DFT results

DD-PBE0 on HSE06 geometries run on hexagonal La2O3, Co at the La position (CoLa), charge +2, spin 3, about Cs symmetry, nucleus: Co with 4 O at 1.79 to 1.84 Å, part of the defect and with the most spin (remark: transition-metal guests' couplings missed their lab check; a lower, rearranged state exists; the orbital term is left out, and may be large) finished: ⁵⁹Co Fermi contact coupling constant = -118 MHz, anisotropic ⁵⁹Co hyperfine parameter b (A∥ = a + 2b) = -2.21 MHz
r²SCAN on HSE06 geometries run on monoclinic ZrO2 (space group P21/c), Co at the Zr position (CoZr), charge -2, spin 3/2, about C1 symmetry, nucleus: Co with 6 O at 2.06 to 2.32 Å, part of the defect and with the most spin (remark: transition-metal guests' couplings missed their lab check; the orbital term is left out, and may be large; in a test radical the isotropic part was over 25% off the all-electron value) finished: ⁵⁹Co Fermi contact coupling constant = -153 MHz, anisotropic ⁵⁹Co hyperfine parameter b (A∥ = a + 2b) = 14.5 MHz
HSE06 run on rutile SnO2, Co at the Sn position (CoSn), charge -1, spin 2, about D2h symmetry, nucleus: Co with 6 O at 2.01 to 2.04 Å, part of the defect and with the most spin (remark: transition-metal guests' couplings missed their lab check; the orbital term is left out, and may be large) finished: ⁵⁹Co Fermi contact coupling constant = -172 MHz, anisotropic ⁵⁹Co hyperfine parameter b (A∥ = a + 2b) = 47.0 MHz